Simulation summary

a bilayer of WSiGeN4 (N-Si-N-W-N-Ge-N from the bottom) on WSi2N4 in AbBcBbA CaAbAaC stacking, sites lettered from the bottom, anions in capitals, strained to a common lattice; rev-vdW-DF2 with spin-orbit coupling (remark: not checked against measurements); calculated electronic band gap: 1.70 eV
La/Sb co-substituted anatase TiO2 with 1 La and 1 Sb on the Ti sublattice per 16 f.u., most stable configuration found, fully relaxed cell, P1 symmetry; HSE06 on r2SCAN+rVV10 geometries (remark: not checked against measurements; functionals give different space groups); calculated electronic band gap: 3.64 eV
Y,Nb-codoped polar orthorhombic HfO2 (Pca2₁) with 6.25% Y and 6.25% Nb on the cation sites, ε = 0% (biaxial), (001) film, Hf28Y2Nb2O64 SQS supercell, uniform P reversal, spacer and polar layers trading places; HSE06 on r2SCAN+rVV10 geometries; calculated electronic band gap (at the transition state): 4.84 eV
HfO2:Ce (Pca2₁, Ce on 6.25% of cation sites), (001) film, ε_xx = ε_yy = +3%, single SQS cell (Hf30Ce2O64), lowest unconstrained switching pathway found, 32 f.u. switched; HSE06 on r2SCAN+rVV10 geometries; calculated electronic band gap (at the transition state): 3.88 eV
periodically repeated stack of (100)-oriented TiO2 and SnO2 layers on a common anatase lattice, 3 and 1 cation planes in turn, stress-free, space group Pmma; DD-PBE0 on r2SCAN+rVV10 geometries (remark: not checked against measurements); calculated electronic band gap: 3.80 eV
magnesium-doped BeO, hexagonal BN-like polymorph with planarity enforced, 50% cation-site doping, zero pressure, one Be24Mg24O48 SQS; HSE06 on r2SCAN+rVV10 geometries (remark: this method missed its lab check); calculated electronic band gap (counting any defect levels): 5.32 eV
polar orthorhombic (Pca21) Hf0.5Zr0.5O2, on a (101) polar-phase template at +1% epitaxial strain, in its own energetically favored orientation, one Hf16Zr16O64 quasirandom configuration; r2SCAN+rVV10 (remark: not checked against measurements); calculated electronic band gap: 4.54 eV
Al,W-codoped polar orthorhombic Hf0.5Zr0.5O2 (Pca2₁) with 12.5% Al and 6.25% W on the cation sites, zero pressure, one Hf13Zr13Al4W2O64 SQS; HSE06 on r2SCAN+rVV10 geometries (remark: not checked against measurements); calculated electronic band gap (counting any defect levels): 3.80 eV
HfO2, tetragonal, S.G. P42/nmc, cation sites 12.5% Sc and 6.25% W, zero pressure, one Hf26Sc4W2O64 SQS; HSE06 on r2SCAN+rVV10 geometries (remark: not checked against measurements; the tetragonal cell is distorted, and is tetragonal only on average); calculated electronic band gap (counting any defect levels): 4.44 eV
(Sc, P) co-doped monoclinic Hf0.5Zr0.5O2 (P21/c) with 3.12% Sc and 3.12% P on the cation sites, zero pressure, one Hf15Zr15ScPO64 SQS; HSE06 on r2SCAN+rVV10 geometries (remark: not checked against measurements); calculated electronic band gap (counting any defect levels): 5.38 eV
rutile TiO2 with 2 Ti replaced by Y and 1 by W in a supercell of 16 formula units, most stable configuration found, fully relaxed cell, P1 symmetry; HSE06 on r2SCAN+rVV10 geometries (remark: not checked against measurements; the rutile cell can't hold a distortion that may lower it); calculated electronic band gap: 3.43 eV
barium-doped Hf0.5Zr0.5O2 in the polar Pca2_1 phase, Ba on 3.12% of cation sites with compensating V_O on 1.56% of O sites, biaxially strained (+2%) (111) film, single Zr16Hf15BaO63 SQS, coherent polarization reversal, O-crossing path through Pbcm (cation planes traversed); HSE06 on r2SCAN+rVV10 geometries; calculated electronic band gap (at the transition state): 5.09 eV
polar orthorhombic (Pca21) ZrO2 with Ga on 6.25% of the cation sites and compensating vacancies on 1.56% of the O sites, clamped to the polar phase's (001) plane at +1% biaxial strain, in its own lowest orientation, one quasi-random Zr30Ga2O63 cell; r2SCAN+rVV10 (remark: not checked against measurements); calculated electronic band gap (counting any defect levels): 3.99 eV
wurtzite AlN with Be on 25% of the cation sites and Sn on 25% of the cation sites, stress-free, one quasi-random Al24Be12Sn12N48 cell, uniform polarization reversal through the layered hexagonal structure; HSE06 on r2SCAN+rVV10 geometries; calculated electronic band gap (at the transition state): 1.60 eV
bilayer of GaSe-type Ga2SSe (Se-Ga-Ga-S from the bottom) on GaSe in AbbA BccB stacking, anion positions in capital letters, lowest plane first, strained to remove the lattice mismatch; DFT-LDA (remark: not checked against measurements); calculated electronic band gap: 1.67 eV
(Ca, Ti)-codoped w-Al0.67Sc0.33N with Ca on 4.17% and Ti on 4.17% of cation sites, σ = 0, Al28Sc16Ti2Ca2N48 SQS (one configuration), homogeneous P reversal, wurtzite → h-BN-like → inverted wurtzite; HSE06 on r2SCAN+rVV10 geometries; calculated electronic band gap (at the transition state): 2.48 eV